DFT results

PBE0-D3(BJ)//ωB97X-D3(BJ) predicts that the exit-channel complex of the gas-phase HfF$_{4}$ + AlH$_{3}$ → HfHF$_{3}$ + AlH$_{2}$F ligand exchange (in the singlet electronic state) (remark: not checked against measurements) has an enthalpy at 298 K relative to the separated reactants of -109.0 kJ/mol. transition-state theory on ωB97M-V//r²SCAN+rVV10 gives the reaction Si3H8 → SiH(SiH3)2* + H* on amorphous Al$_{2}$O$_{3}$ with 7.2 OH/nm² (1.11 nm² periodic slab, gas held at 10 Pa) (remark: r2SCAN+rVV10 missed its lab check on sticking probabilities; a higher saddle may lie on the way; includes a surface proton's move; one patch of a glass that a learned potential made; the slab has a lower form; with estimated vibrations) a log10 of the rate constant of the reaction from the adsorbed state in s⁻¹ (250 °C) of -3.9. r²SCAN+rVV10 predicts that HCl on fluorinated bixbyite In$_{2}$O$_{3}$(111) (3.4 bridging F/nm²) (intact molecule, surface coverage 0.56 nm^-2) (remark: at best metastable, as a reacted form is lower in r2SCAN+rVV10) has a shortest bond from adsorbate Cl to surface In of 3.08 Å and a largest change in Cl-H bond length on adsorption of 0.005 Å. CCSD(T)//PBE0-D3(BJ) predicts that the gas-phase reaction AlMeCl2(NCMe) → AlMeCl2 + MeCN (NCMe: acetonitrile) has a bond dissociation enthalpy at 298 K of 96.5 kJ/mol. B2GP-PLYP-D3(BJ)//ωB97X-D3(BJ) predicts that gaseous GeF4 (name: germanium tetrafluoride) has a vertical ionization energy of 15.72 eV. ωB97M-V//r²SCAN+rVV10 predicts that GaMe3 adsorbed on Ge(100)-(2×1), with one OH and one H on each dimer, and every OH on the same side of the row (intact molecule, surface coverage 0.78 nm^-2) (remark: not checked against measurements; at best metastable, as a reacted form is lower in r2SCAN+rVV10) has an adsorption energy (negative if bound) of -1.08 eV. r2SCAN meta-GGA gives an O atom (bonded to 1 In, 1 Ga and 2 Zn; 2.60 Å from the defect) at interstitial H (charge +1; as a hydroxyl; nearest metals Zn at 2.5 Å, Ga at 2.5 Å, In at 2.6 Å, Zn at 2.6 Å and In at 2.9 Å) in am-InGaZnO$_{4}$ (remark: such values missed their lab check; a learned potential made the glass; includes a lasting rearrangement of the glass) a quadrupole coupling C_Q of ¹⁷O of 2.03 MHz and a field-gradient asymmetry η of 0.23. r2SCAN meta-GGA predicts that ZnTe [F-43m] has a highest phonon frequency of 6.06 THz, a direction-averaged slow transverse sound speed of 2.03 km/s, a direction-averaged fast transverse sound speed of 2.37 km/s and a direction-averaged longitudinal sound speed of 3.90 km/s. r2SCAN meta-GGA gives a Ga atom (bonded to 4 O; 3.31 Å from the defect) at an O vacancy holding one H (charge -1; as H on metal; the missing O was bonded to 3 Ga; nearest metals Ga at 1.5 Å, Ga at 1.7 Å, Ga at 1.9 Å, Ga at 3.3 Å and Ga at 3.5 Å) in amorphous gallium-zinc oxide (5:1 Ga:Zn) (remark: not checked against measurements; a learned potential made the glass; metals trap two of the electrons, and in HSE06 such forms are almost never as stable as charge +1; without the cell's charged background, about 0.2 eV higher per unit of positive charge; with the core hole its sign may differ) an initial-state Ga 1s binding-energy shift (relative to its element's mean in the defect-free film) of 0.12 eV and an initial-state Ga 1s binding-energy shift (relative to the same atom without the defect) of -0.22 eV. CCSD(T)//PBE0-D3(BJ) gives the gas-phase reaction SiI2(CH3)2 → SiI2CH2 + CH4 (remark: not checked against measurements) a reaction enthalpy at 298 K of 232.7 kJ/mol. GGA-PBEsol predicts that the tetragonal (P42/nmc) phase of Hf$_{0.5}$Zr$_{0.5}$O$_{2}$ doped with Gd on 6.25% of cation sites, with 1.56% of the O sites vacant for charge compensation (in-plane cell vectors of the polar phase's (111) plane scaled by +2% biaxial strain, own orientation of lowest energy, one special quasi-random Hf$_{15}$Zr$_{15}$Gd$_{2}$O$_{63}$ cell) (remark: not checked against measurements; the tetragonal cell is distorted, and is tetragonal only on average) has a mean optical permittivity of 5.21. collision-limit rate theory on PW6B95-D3(BJ)//ωB97X-D3(BJ) gives the bimolecular gas-phase exchange Al(CH$_{3}$)$_{2}$Cl + AlH(CH$_{3}$)$_{2}$ → AlH(CH$_{3}$)Cl + Al(CH$_{3}$)$_{3}$ (remark: not checked against measurements; no saddle was found, and the real rate may be far lower; the pair may be trapped as a complex) a log10 of an upper bound on the rate constant in cm³ molecule⁻¹ s⁻¹ (100 °C, high-pressure limit) of -10.4, a log10 of an upper bound on the rate constant in cm³ molecule⁻¹ s⁻¹ (200 °C, high-pressure limit) of -10.3, a log10 of an upper bound on the rate constant in cm³ molecule⁻¹ s⁻¹ (300 °C, high-pressure limit) of -10.1 and a log10 of an upper bound on the rate constant in cm³ molecule⁻¹ s⁻¹ (400 °C, high-pressure limit) of -10.1. HSE06 hybrid DFT gives As on O's site in α-quartz SiO2 [P3221] (remark: the host's gap may be too narrow; not checked against measurements) a transition level above valence band (0/-1) of 5.15 eV and a transition level below conduction band (0/-1) of 2.67 eV. GGA-PBEsol gives layered h-GaN (constrained to planar sheets) (wz (0001) in-plane lattice, ε$_{∥}$ = -2%) (remark: not checked against measurements) a lattice constant a of 3.119 Å and a lattice constant c of 5.307 Å. r²SCAN+rVV10//rev-vdW-DF2 predicts that the reaction RhCp(CO)2(g) → Rh(s) + 19/4 C(s) + CO2(g) + 5/4 CH4(g) (remark: this method missed its lab check, putting depositions too far uphill) has an electronic reaction energy of -3.61 eV, a reaction free energy with each gas at 1 bar (200 °C) of -4.04 eV, a reaction free energy with each gas at 1 bar (300 °C) of -4.12 eV and a reaction free energy with each gas at 1 bar (400 °C) of -4.20 eV. r²SCAN+rVV10 gives the reaction Al-O + H2O → Al-OH + H-O of one molecule with one Al-O bond in MgAl$_{2}$O$_{4}$ in non-crystalline form (single reaction site picked for a low TS: breaking bond 1.83 Å, first shell of attacked Al 4 O, first shell of leaving O 3 Al, angles to the bond at leaving atom 112° and 131°) (remark: barely checked against measurements; a learned potential made the glass; other bonds change too; probably about 0.2 eV too low, to judge by coupled cluster on molecules; the search is unsure in glasses with a metal; includes a lasting rearrangement of the glass) a transition-state energy (relative to the free gas and the empty glass) of -0.11 eV. ωB97M-V//ωB97X-D3(BJ) gives the NH$_{2}$⁺ + Ir(NH$_{2}$) + 2e⁻ fragmentation channel of gas-phase Ir(NH$_{2}$)$_{2}$ under electron impact (remark: not checked against measurements) a thermochemical threshold energy at 0 K of 14.70 eV. ωB97M-V//ωB97X-D3(BJ) gives the gas-phase dissociative ionization e⁻ + nPrCOOH → CH3CH2CHC(O)OH⁺ (rearranged) + H + 2 e⁻ (parent molecule: butyric acid) a thermochemical threshold energy at 0 K of 10.57 eV. r2SCAN meta-GGA predicts that diffusion of H in bulk bcc Mo (remark: this method missed its lab check) has a migration barrier of the interstitial H of 0.17 eV. B2GP-PLYP-D3(BJ)//ωB97X-D3(BJ) predicts that the gas-phase dissociation AlMe2(NMe2) → AlMe2 + NMe2 (remark: not checked against measurements) has a bond dissociation energy at 0 K of 4.07 eV. ωB97M-V//ωB97X-D3(BJ) gives gaseous MgCpH (name: (cyclopentadienyl)hydridomagnesium) (remark: not checked against measurements) a vertical ionization energy of 8.99 eV and an adiabatic ionization energy of 8.50 eV. ωB97M-V//ωB97X-D3(BJ) gives the gas-phase dissociative electron attachment e⁻ + AuCl(PF3) → Au(PF3)⁻ + Cl (remark: not checked against measurements) a thermochemical threshold energy at 0 K of 2.63 eV. GGA-PBEsol predicts that the point defect Sb$_{Co}$ in B20 CoSi (remark: not checked against measurements) has a change in formation energy at a hydrostatic volume change of -1.5% of 367 meV, a change in formation energy at a hydrostatic volume change of +1.5% of -356 meV, a change in formation energy at -2% biaxial strain in the (001) plane of 591 meV, a change in formation energy at +2% biaxial strain in the (001) plane of -578 meV, a change in formation energy at -1% strain under uniaxial stress along [100] of 105 meV and a change in formation energy at +1% strain under uniaxial stress along [100] of -106 meV. r2SCAN meta-GGA gives the point defect F$_{As}$ in ZB GaAs (neutral charge state, relaxed off-site F, interstitial-vacancy-like configuration) an on-site force constant of F (softest direction) of 1.5 eV/Å², an on-site force constant of F (intermediate direction) of 2.6 eV/Å² and an on-site force constant of F (stiffest direction) of 6.6 eV/Å². r2SCAN meta-GGA gives 4H-SiC (P63mc) with Sn on 6.25% of the C sites (3.0×10²¹ cm⁻³) (periodic array of neutral dopants, site beside 4 Si (hexagonal), at the undoped r2SCAN lattice, site symmetry 3m, no spin-orbit coupling) (remark: not checked against measurements; another form is close in energy, and other methods may prefer it; the doped cell is a semimetal) a shift of the valence band edge on doping (aligned at the host's cores) of -0.339 eV, a spectral weight kept by the valence band edge of 69 % and a share of the valence band edge on Sn of 0.5 %. scalar-relativistic MP2 gives a single gas-phase pair of neutral Na atoms (lowest potential curve found, separated-atom asymptote set to zero) (remark: not checked against measurements) an interaction energy (0.1 Å apart) of 9155.7 eV, an interaction energy (0.125 Å apart) of 6430.4 eV, an interaction energy (0.15 Å apart) of 4757.6 eV, an interaction energy (0.2 Å apart) of 2875.6 eV, an interaction energy (0.25 Å apart) of 1857.6 eV and an interaction energy (0.3 Å apart) of 1236.3 eV. DD-r²SCAN gives Va$_{N}$-Mg$_{Si}$ in beta-Si$_{3}$N$_{4}$ (nitrogen site having 3 silicon neighbours, mean distance 1.73 Å, excess of spin-up over spin-down worth 1 μB at charge 0 and 0 μB at charge -1) (remark: one charge is never the lowest (negative U)) a mass-weighted displacement ΔQ between the charge states (0/-1) of 3.00 amu^½ Å and a largest displacement of an atom between the charge states (0/-1) of 0.41 Å. r²SCAN+rVV10//rev-vdW-DF2 predicts that the H-transfer step from adsorbed CH$_{2}$CHO to the W(110) surface, CH$_{2}$CHO* → CHCHO* + H* (remark: not checked against measurements) has a reaction energy (each species adsorbed separately) of -0.71 eV. r2SCAN meta-GGA predicts that an O atom (bonded to 3 In at 2.08 to 2.14 Å) in amorphous indium gallium zinc oxide with an atomic ratio of In:Ga:Zn = 5:1:3 (melt-quench model no. 4, without defects) (remark: such values missed their lab check; a learned potential made the glass; the sign means little, as η is near 1) has a quadrupole coupling C_Q of ¹⁷O of -4.98 MHz and a field-gradient asymmetry η of 0.93. DFT-LDA gives perovskite-type SrTiO$_{3}$ co-doped on the Ti sublattice with 1 Mg and 2 Nb per 8 formula units (lowest-energy configuration found, zero stress, space group P1, pseudocubic axes with a ≤ b ≤ c) (remark: not checked against measurements; the cell is polar, so this may be a frozen ferroelectric's response; omits the quantum motion that keeps real SrTiO3 non-polar; includes local shifts around the defects) an ionic polarization from formal charges of 4.3 μC/cm². HSE06 (partly with r²SCAN force constants) + T-matrix and Boltzmann transport predicts that the point defect Bi$_{C}$ in C [Fd-3m] (defect charge +1, concentration 1e20 cm⁻³, carrier-phonon scattering not included) (remark: the same calculation in r2SCAN missed its lab check on dopants that give free carriers; from a small supercell, whose images affect the defect strongly) has a lattice thermal conductivity at 300 K (free paths limited by boundaries to 20 nm) of 63.2 W/(m K), a lattice thermal conductivity at 300 K (free paths limited by boundaries to 100 nm) of 170 W/(m K) and a lattice thermal conductivity at 300 K (free paths limited by boundaries to 1000 nm) of 305 W/(m K). r2SCAN meta-GGA gives H at the Mo(110)/TiN(001) coincidence interface (areal solute density 1/0.84 nm⁻², commensurate 12:10 surface cells, θ = 26.2°, ε(TiN) = -1.9%, -4.1%) (remark: this method missed its lab check; an idealized interface, with no sites tried inside the TiN; the fracture surfaces are metastable) a Rice-Wang change in the work of separation per solute atom (negative if embrittling) (solute on the TiN fracture surface) of 0.49 eV and a change in the work of separation per area (solute on the TiN fracture surface) of 0.09 J/m².